Calculated properties

MGGAC predicts that Nb substituting for Mo in MoOCl4 in I4 (1 in 4) has a net spin moment of the cell of 0.998 μB and a largest spin moment on one atom of 0.159 μB. rVV10 gives a Zr-on-La substitution in La2HfO5 in Cmcm (1 out of 8) a net spin moment of the cell of 0.937 μB and a largest spin moment on one atom of 0.055 μB. r2SCAN+D3(BJ) gives a Re-on-Ga substitution in alpha-Ga2O3 (1 out of 16) a net spin moment of the cell of 2.077 μB. DFT (r2SCAN) gives a Fe-on-Si substitution in B20 RuSi (1 out of 16) a net spin moment of the cell of 4 μB and a largest spin moment on one atom of 3.309 μB. DFT-PBEsol gives a Zn-on-Ga substitution in CaGaAlS4 in C2/c (1 out of 6) (remark: doubtful: the moment doesn't fit the electron count, so bands are partly filled on this k-mesh) a net spin moment of the cell of 0.508 μB and a largest spin moment on one atom of 0.072 μB. HISS predicts that a Sc-on-Ru substitution in tetragonal SrRuO3 in I4/mcm (1 out of 8) has a net spin moment of the cell of 15 μB and a largest spin moment on one atom of 1.720 μB. DFT-PBEsol gives a Mn-on-Cu substitution in Cu2GaAlTe4 in I-42m (1 out of 8) (remark: doubtful: the moment doesn't fit the electron count, so bands are partly filled on this k-mesh) a net spin moment of the cell of 4.75 μB and a largest spin moment on one atom of 4.081 μB. r2SCAN+rVV10 gives Ru substituting for Cu in chalcopyrite CuGaSe2 in I-42d (1 in 10) a net spin moment of the cell of 3 μB and a largest spin moment on one atom of 1.945 μB.